{"compound": "Ta2AlC", "space_group": "P63/mmc", "system": "N trapped at a vacancy of C", "method": "r2SCAN meta-GGA", "remark": "not checked against measurements", "log10 of the vacancy-to-host-atom ratio at which half of the nitrogen is trapped at 100 °C": -14.0, "log10 of the vacancy-to-host-atom ratio at which half of the nitrogen is trapped at 400 °C": -8.1, "log10 of the vacancy-to-host-atom ratio at which half of the nitrogen is trapped at 800 °C": -5.3}
{"compound": "hexagonal HfB₂", "space_group": "#191", "system": "one N atom captured by the Hf monovacancy", "method": "r2SCAN meta-GGA", "remark": "not checked against measurements", "log10 of the vacancy-to-host-atom ratio at which half of the nitrogen is trapped at 100 °C": -14.9, "log10 of the vacancy-to-host-atom ratio at which half of the nitrogen is trapped at 400 °C": -8.6, "log10 of the vacancy-to-host-atom ratio at which half of the nitrogen is trapped at 800 °C": -5.8}
{"compound": "tetragonal IrO₂", "space_group": "#136", "system": "one N atom captured by the O monovacancy", "method": "r2SCAN meta-GGA", "remark": "not checked against measurements", "log10 of the vacancy-to-host-atom ratio at which half of the nitrogen is trapped at 100 °C": -77.1, "log10 of the vacancy-to-host-atom ratio at which half of the nitrogen is trapped at 400 °C": -42.7, "log10 of the vacancy-to-host-atom ratio at which half of the nitrogen is trapped at 800 °C": -26.8}
{"compound": "trigonal Ta₂C", "space_group": "#164", "system": "one N atom captured by the C monovacancy", "method": "RPBE on rescaled r2SCAN geometries", "remark": "not checked against measurements", "log10 of the vacancy-to-host-atom ratio at which half of the nitrogen is trapped at 100 °C": -40.7, "log10 of the vacancy-to-host-atom ratio at which half of the nitrogen is trapped at 400 °C": -22.8, "log10 of the vacancy-to-host-atom ratio at which half of the nitrogen is trapped at 800 °C": -14.5}